First-principles data

| Crystal | Space group | System | Functional | CBM effective mass [m₀] |
|---|---|---|---|---|
| Ca3SiS | No. 74 | - | r2SCAN | 0.69 |
| Cd2Si2SbAs3 | No. 5 | - | r2SCAN | 0.07 |
| InSbS | Cm | sheet, 1 layer | LDA | 0.71 |
| ZrSSe | Pmn21 | - | r2SCAN+D3(BJ)-ATM | 0.70 |
| Cs2K2HgSb2 | No. 166 | - | PBEsol | 0.28 |
| Ga2TeS | No. 12 | two-dimensional structure, 1 layer | GLLB-SC | 0.22 |
| Mg2ZnN2 | No. 12 | - | PBEsol | 0.17 |
| In7GaSe8 | Cm | sheet, 1 layer | LDA | 0.16 |